Calculated properties

We ran DFT-PBEsol on neutral nitrogen in an interstitial position in Al12Ga3Zn in P4/mmm, No. 123 (vs. pure elements, 32 atoms/cell) and found that its formation energy is -0.58 eV. When a neutral vacancy on the barium sublattice in Ti3SrBa2O9 in Cmm2, No. 35 (vs. pure elements, 30 atoms/cell) is calculated with MACE-MPA-0 (machine-learned potential), the formation energy is 8.09 eV. We ran DFT-PBEsol on a neutral potassium antisite on the cesium site in CdK2CsF5 in Immm, No. 71 (vs. pure elements, 36 atoms/cell) and found that its formation energy is 0.21 eV. We ran PET-MAD-S 1.6 (machine-learned potential) on a neutral vacancy on the germanium sublattice (next to 1 Si and 3 Sn) in Sn2GeSi2 in P1, No. 1 (vs. pure elements, 30 atoms/cell) and found that its formation energy is 2.17 eV. When a neutral vacancy on the tin sublattice (site 3 of 4) in Sn7Y3 in Cmmm, No. 65 (Y-rich environment, 30 atoms per supercell) is calculated with OFR2 (remark: doubtful: it includes the strain energy of another functional's geometry), the formation energy is 0.09 eV. We ran DFT-PBEsol on a neutral selenium antisite on the scandium site in ScYSe2 in P4/mmm, No. 123 (vs. pure elements, 32 atoms/cell) (remark: doubtful) and found that its formation energy is 1.17 eV. We ran MACE-MPA-0 (machine-learned potential) on a neutral lithium antisite on the calcium site (8-fold site) in Ca3Li4Si2N6 in C2/m, No. 12 (vs. pure elements, 30 atoms/cell) and found that its formation energy is 1.29 eV. When a neutral tin interstitial in Sn2CaSb in P4/mmm, No. 123 (vs. pure elements, 32 atoms/cell) is calculated with DFT-PBEsol, the formation energy is 1.95 eV. When a neutral gold antisite on the selenium site in AuTeSe in P2/c, No. 13 (vs. pure elements, 24 atoms/cell) is calculated with PET-OMat-S (machine-learned potential), the formation energy is 0.58 eV. When a neutral vacancy on the platinum sublattice (5-fold site) in AgPt3Ca2Ge4 in P-4m2, No. 115 (vs. pure elements, 30 atoms/cell) is calculated with rVV10 (remark: doubtful: it includes the strain energy of another functional's geometry), the formation energy is 1.27 eV. When a neutral yttrium interstitial in Sn3Y2La3 in P6_3/mcm, No. 193 (vs. pure elements, 32 atoms/cell) is calculated with r2SCAN+rVV10+SOC (remark: doubtful: it includes the strain energy of another functional's geometry), the formation energy is 1.45 eV. We ran vdW-DF3-opt1 on a neutral lead interstitial in PbGe3 in P-4m2, No. 115 (Ge-rich environment, 32 atoms per supercell) (remark: doubtful: it includes the strain energy of another functional's geometry) and found that its formation energy is 0.35 eV. When a neutral Nb vacancy in Nb2CrMn in P4/mmm (32-atom cell, from the pure elements) is calculated with DFT-PBEsol, the formation energy is 4.69 eV. When a neutral vacancy on the aluminum sublattice (10-fold site) in Al4Co2Mn in R-3m, No. 166 (vs. pure elements, 42 atoms/cell) is calculated with DFT-r2SCAN (remark: doubtful), the formation energy is 2.57 eV. When a neutral Cu interstitial in BaSrGa4O8 in Imm2 (28-atom cell, from the pure elements) is calculated with DFT-r2SCAN, the formation energy is 2.96 eV. When a neutral Li interstitial in Ge5Si in R32 (48-atom cell, Ge-rich) is calculated with revTPSS (remark: doubtful: it includes the strain energy of another functional's geometry), the formation energy is 0.05 eV. We ran DFT (LDA) on a neutral cobalt antisite on the palladium site in PdCoO3 in R-3, No. 148 (vs. pure elements, 40 atoms/cell) (remark: doubtful: it includes the strain energy of another functional's geometry) and found that its formation energy is -1.05 eV. We ran r2SCAN+rVV10 on a neutral vacancy on the nitrogen sublattice (site 4 of 7) in Al3Ga2In2N7 in R3m, No. 160 (vs. pure elements, 42 atoms/cell) and found that its formation energy is 2.07 eV. When neutral hydrogen in an interstitial position in mercuric oxide in C2/c, No. 15 (Hg-rich environment, 36 atoms per supercell) is calculated with DFT (LDA) (remark: doubtful: it includes the strain energy of another functional's geometry), the formation energy is -0.56 eV. We ran PET-OMat-S (machine-learned potential) on a neutral copper antisite on the magnesium site in Cu4Au5Mg in P4/mmm, No. 123 (vs. pure elements, 40 atoms/cell) and found that its formation energy is 1.15 eV. When a neutral Ge vacancy (site 1 of 2) in 4H-GeC in P63mc (32-atom cell, C-rich) is calculated with DFT-r2SCAN, the formation energy is 6.90 eV. When a neutral cobalt antisite on the gallium site in GaCo3Mn2 in P-3m1, No. 164 (vs. pure elements, 36 atoms/cell) is calculated with DFT-HSE06 (remark: doubtful: it includes the strain energy of another functional's geometry), the formation energy is -0.43 eV. When a neutral vacancy on the platinum sublattice (next to 4 Ge) in PtNbGe in P2_1/m, No. 11 (vs. pure elements, 36 atoms/cell) is calculated with MS0 (remark: doubtful: it includes the strain energy of another functional's geometry), the formation energy is 1.89 eV. We ran PET-OMat-S (machine-learned potential) on a neutral molybdenum antisite on the selenium site (site 2 of 3) in MoWSSe3 in Pmm2, No. 25 (vs. pure elements, 48 atoms/cell) (remark: doubtful: it includes the strain energy of another functional's geometry) and found that its formation energy is 4.58 eV. When a neutral sulfur antisite on the tellurium site (site 1 of 2) in Pd2Te2SeS in P2_1, No. 4 (vs. pure elements, 24 atoms/cell) is calculated with rev-vdW-DF2 (remark: doubtful: it includes the strain energy of another functional's geometry), the formation energy is -0.51 eV. We ran MACE-MPA-0 (machine-learned potential) on a neutral vacancy on the aluminum sublattice (site 1 of 2) in Al4ScN5 in I-4m2, No. 119 (vs. pure elements, 50 atoms/cell) and found that its formation energy is 7.53 eV. When a neutral vacancy on the phosphorus sublattice in Ge3P4 in P-43m, No. 215 (Ge-rich environment, 28 atoms per supercell) is calculated with MACE-MPA-0 (machine-learned potential), the formation energy is 0.66 eV. When neutral hydrogen in an interstitial position in uranium borocarbide in Cmcm, No. 63 (vs. pure elements, 24 atoms/cell) is calculated with BEEF-vdW (remark: doubtful: it includes the strain energy of another functional's geometry), the formation energy is 0.39 eV. When a neutral vacancy on the phosphorus sublattice in Al4GaP2Sb3 in Imm2, No. 44 (vs. pure elements, 30 atoms/cell) is calculated with DFT (LDA) (remark: doubtful: it includes the strain energy of another functional's geometry), the formation energy is 3.46 eV. When a neutral phosphorus antisite on the antimony site in AlGa3P3Sb in Pmm2, No. 25 (vs. pure elements, 32 atoms/cell) is calculated with DFT-r2SCAN, the formation energy is -0.83 eV. We ran DFT-r2SCAN on a neutral N interstitial in W3CrCN3 in P3m1 (32-atom cell, from the pure elements) (remark: doubtful) and found that its formation energy is 3.21 eV. When neutral hydrogen in an interstitial position in AlMnTlF6 in P312, No. 149 (vs. pure elements, 27 atoms/cell) is calculated with MS1 (remark: doubtful: it includes the strain energy of another functional's geometry), the formation energy is 1.61 eV.